First-principles data

Compound; Symmetry; Theory; Remark; Result
TmAl3C3; P63/mmc; DFT (r2SCAN); 4f levels left out; "ΔE_hull 0.0 meV atom⁻¹; D_calc 5.55 g/cm3"
Ni3Pt4Si; I4/mmm, no. 139; DFT (r2SCAN); -; "ħω_p 5.04 eV; rms electron group velocity at EF 3.47 ×10⁵ m/s; ρλ 9.12 ×10⁻¹⁶ Ω m²; minimum plasma frequency 5.01 eV; maximum Drude plasma frequency 5.10 eV; resistivity–mean free path product along the best axis 8.04 ×10⁻¹⁶ Ω m²"
AlMg4Sr; Pmma, no. 51; DFT (r2SCAN); -; "stiffness coefficient c11 46.1 GPa; stiffness coefficient c12 27.2 GPa; stiffness coefficient c13 19.4 GPa; stiffness coefficient c22 74.4 GPa; stiffness coefficient c23 13.9 GPa; stiffness coefficient c33 67.8 GPa"
Rb3LiMn2Cl8; P-3m1; hybrid DFT (HSE06); -; largest magnitude of the magnetisation integrated over one Mn-centred atomic sphere 4.28 μ_B